Calculated properties

## rhombohedral ordered In0.4Ga0.6P (#160)
GGA-PBEsol results
hole eff. mass (directional harmonic avg.): 0.206 mₑ

## SiO2 (C2/c), -0.8% biaxial strain in the (010) plane
AM05 results
remark: doubtful
hole eff. mass (directional harmonic avg.): 2.232 mₑ

## platinum ditelluride, 2D slab
GGA-PBE results
hole eff. mass (directional harmonic avg.): 0.480 mₑ
mean 2D Young's modulus: 60.37 N/m

## TaVO5 (Pm)
GGA-PBEsol results
hole eff. mass (directional harmonic avg.): 2.040 mₑ

## tetragonal Sr2TiSnO6 (#123), under +1.12% shear between [001] and [100]
DFT-LDA results
remark: doubtful
hole eff. mass (directional harmonic avg.): 1.098 mₑ

## tetragonal GaAl2Sb3 (#119), [001] axis strained uniaxially by -0.5%
GGA-PBE results
hole eff. mass (directional harmonic avg.): 0.128 mₑ
energy difference ΔE with respect to the unstrained lattice: 0.128 meV per atom
uniaxial tensile stress (negative in compression): -0.271 GPa

## InNbO4 (Cmmm)
r²SCAN results
hole eff. mass (directional harmonic avg.): 1.920 mₑ

## rhombohedral ordered CsTlI1.5Cl1.5 (#160), (0001) plane strained biaxially by +1%, remaining dimensions unchanged
DFT-LDA results
hole eff. mass (directional harmonic avg.): 0.680 mₑ

## monoclinic Li2ZnO2 (#14)
GGA-PBE results
remark: doubtful
hole eff. mass (directional harmonic avg.): 1.360 mₑ

## tetragonal GaB2P3 (#119)
GGA-PBEsol results
hole eff. mass (directional harmonic avg.): 0.255 mₑ

## orthorhombic In2VPO8 (#38)
r²SCAN results
remark: doubtful
hole eff. mass (directional harmonic avg.): 1.688 mₑ

## ScAlN2 (Pna21), -2.25% biaxial strain in the (100) plane, other dimensions held
GGA-PBEsol results
remark: doubtful
hole eff. mass (directional harmonic avg.): 0.716 mₑ

## trigonal titanium orthosilicate (#150)
GGA-PBE results
hole eff. mass (directional harmonic avg.): 1.620 mₑ

## trigonal YAlN2 (#156)
r²SCAN results
hole eff. mass (directional harmonic avg.): 1.792 mₑ

## trigonal Mg2ZnO3 (#164)
DFT-LDA results
hole eff. mass (directional harmonic avg.): 1.091 mₑ

## cubic ordered Ba0.5Sr0.5TiO3 (#225), -4.5% [111] uniaxial strain, lateral dimensions fixed
BLYP results
hole eff. mass (directional harmonic avg.): 1.154 mₑ

## tetragonal YAlGa2N4 (#82), +1.6% [001] uniaxial strain, lateral dimensions fixed
optB88-vdW results
hole eff. mass (directional harmonic avg.): 1.829 mₑ

## rhombohedral SrMgOS (#160), at a pressure of 16 GPa
GGA-PBE results
hole eff. mass (directional harmonic avg.): 0.621 mₑ

## AgFeMn2O6 (R3)
GGA-PBEsol results
remark: doubtful: the gap is so narrow that the bands may be inverted
hole eff. mass (directional harmonic avg.): 2.718 mₑ

## hexagonal TiSiC2 (#186), under +2.25% shear between [1-100] and [0001]
GGA-PBEsol results
hole eff. mass (directional harmonic avg.): 0.572 mₑ

## rhombohedral ordered Sc0.2Ga0.4Al0.4N (#160), at a pressure of 10 GPa
GGA-PBE results
hole eff. mass (directional harmonic avg.): 0.665 mₑ

## 2H-carborundum (#186), biaxially strained by -1.2% in the (10-10) plane
GGA-PBEsol results
hole eff. mass (directional harmonic avg.): 0.754 mₑ
energy difference ΔE with respect to the unstrained lattice: 5.304 meV per atom
average in-plane normal stress (+ tensile, − compressive): -6.894 GPa
lab value: unstrained SiC (4H, P63mc): hole mass = 1 m_e (density-of-states)

## SnS2, sheet, +4.5% biaxial strain in its plane
PBEsol+D3(BJ) results
remark: doubtful
hole eff. mass (directional harmonic avg.): 1.883 mₑ

## trigonal BaK2S2 (#164), [11-20] axis strained uniaxially by +1%
GGA-PBEsol results
remark: doubtful
hole eff. mass (directional harmonic avg.): 2.451 mₑ